We ran DFT (PBEsol) on Na₃I₂Cl (C2/c) and found that its E_mix (ref. NaCl and NaI, both Fm-3m) is 28.48 meV atom⁻¹.